Calculated properties

α-cristobalite SiO2(101) surface with a coverage of 4.9 F/nm², etch step (*O)2SiF2 + HF(g) + HF(g) → (*O)SiF3 + *OH + HF(g) (HF breaking the Si-O back bond, with a second HF as the proton's relay; once the site has reacted with 1 HF), 1.63 nm² surface cell
functional: r²SCAN+rVV10
remark: not checked against measurements; a better way to the gas may need less
desorption energy of the gaseous product: 0.29 eV

amorphous HfO2 with 6.7×10¹⁴ OH/cm², reaction Mo(C6H6)2 → Mo(C6H6)* + C6H6, 1.19 nm² supercell
functional: optB88-vdW//r²SCAN+rVV10
remark: not checked against measurements; one patch of a glass that a learned potential made
desorption energy of the gaseous product: 0.61 eV

hydroxylated ZrO2 (monoclinic) (001), 7.5 bridging OH/nm^2, reaction O-H* + Zr(NMe2)4 → O-Zr(NMe2)3* + HNMe2 (first ligand exchange), 1.07 nm² surface cell
functional: ωB97M-V//r²SCAN+rVV10
remark: not checked against measurements; includes a rearrangement after desorption; other bonds change too
desorption energy of the gaseous product: 0.01 eV

Mo(110) with 0.9×10¹⁴ Cl/cm² on its terrace, etch step *MoCl + *Cl → MoCl2(g) (the Mo is an adatom, and takes Cl from the terrace), 1.12 nm² surface cell
functional: r²SCAN+rVV10
remark: not checked against measurements; the open-shell product is less sure
desorption energy of the gaseous product (from its lowest adsorbed form found): 5.68 eV

(010)-oriented β-Ga2O3 with a hydroxylated surface, 5.8 terminal and 5.8 bridge-bonded OH per nm², reaction O-H* + Sn(tBu)(NMe2)3 → O-Sn(tBu)(NMe2)2* + HNMe2 (first ligand exchange), 1.37 nm² surface cell
functional: HSE06-D3(BJ)//r²SCAN+rVV10
remark: not checked against measurements; includes a rearrangement after desorption; other bonds change too
desorption energy of the gaseous product: -0.10 eV

LaF3 (0001), ligand transfer F* + SiHCl(CH3)2 → Cl* + SiHF(CH3)2, which hands Cl to a top La atom (originally bonded to 9 F), 1.33 nm² surface cell
functional: RPBE//r²SCAN+rVV10
remark: not checked against measurements; includes a rearrangement after desorption
desorption energy of the gaseous product: -1.05 eV

hydroxylated anatase TiO2(001), with 4.7 terminal OH per nm², etch step *Ti + *OH + HBr(g) → *Ti-Br + H2O(g) (HBr turning OH into H2O), 1.28 nm² surface cell
functional: r²SCAN+rVV10
remark: not checked against measurements; a better way to the gas may need less
desorption energy of the gaseous product: 1.79 eV

amorphous Al2O3 with 7.2 OH per nm², etch step *Al + *OH + HBr(g) → *Al-Br + H2O(g) (HBr turning OH into H2O), 1.11 nm² cell
functional: HSE06-D3(BJ)//r²SCAN+rVV10
remark: not checked against measurements; a better way to the gas may need less; one patch of a glass that a learned potential made; other bonds change too; the surface is metastable, as it has a lower form
desorption energy of the gaseous product: 0.45 eV

a-Si3N4 with 4.3 NH2/nm² and 4.3 NH/nm², etch step (*N)3Si(NH2) + HF(g) + H2O(g) → (*N)2SiF(NH2) + *NH + H2O(g) (HF breaking the Si-N back bond, with H2O as the proton's relay), scission of the 1.79 Å bond at the Si with starting Si-N bonds of 1.73, 1.73, 1.79 and 1.79 Å, in-plane cell area 1.16 nm²
functional: r²SCAN+rVV10
remark: not checked against measurements; a better way to the gas may need less; its edge-sharing tetrahedra may be unusually reactive; one patch of a glass that a learned potential made; one site of one small amorphous model; the surface is metastable, as it has a lower form
desorption energy of the gaseous product: 0.57 eV

Cl-terminated Si(001)-(2×1), reaction SiH4(g) + Cl* → H* + SiH3Cl(g) (exchange with a surface group; the two bonds swap partners) at a surface Si atom, 2.36 nm² surface cell
functional: ωB97M-V//r²SCAN+rVV10 with a CCSD(T) cluster correction
remark: not checked against measurements; includes a rearrangement after desorption
desorption energy of the gaseous product: 0.05 eV

bare GaN(10-10), etch step (*N)2(*NCl)GaCl → the surface without it + GaCl(g) (GaCl leaving; once the site has reacted with 1 Cl2), 0.99 nm² cell
functional: HSE06-D3(BJ)//r²SCAN+rVV10
remark: not checked against measurements; the product is barely a minimum
desorption energy of the gaseous product: 3.54 eV

Ru(0001) with 8.9×10¹⁴ F/cm² on its terrace, etch step *RuO + *F → RuOF(g) (the Ru is an adatom, and takes F from the terrace), 1.01 nm² surface cell
functional: rev-vdW-DF2//r²SCAN+rVV10
remark: not checked against measurements; a structure isn't fully relaxed; its electronic state is in doubt; the open-shell product is less sure
desorption energy of the gaseous product: 4.52 eV